TiVO3 (R-3) by hybrid HSE06, Reuss's bound at 300 K => Reuss bulk modulus BR at room temperature (HSE06) 177.8 GPa